Simulation summary

| Crystal | Space group | System | Functional | Result |
|---|---|---|---|---|
| Mn5Zn5B2 | C2 | - | DFT (PBE) | a-axis length 10.54 Å; lattice parameter b 10.79 Å; c-axis lattice parameter 7.387 Å; conventional unit cell angle β 134.3 degrees |
| Ga4B2N3P3 | P3m1 | - | rev-vdW-DF2 | calculated density 4.469 g/cm3; average nearest-neighbor distance 1.970 Å; a-axis length 3.104 Å; c-axis lattice parameter 19.39 Å; mean radius of the first coordination shell around the gallium site 2.528 Å |
| TiNbCo6 | P4/mmm | - | MACE-MPA-0 (machine-learned potential) | bulk modulus B 206 GPa |
| Hf2CoNi3Si4 | C222 | (001)-plane biaxial strain: -0.75% | SevenNet-0 (machine-learned potential) | average volume per atom 13.5 Å³ per atom |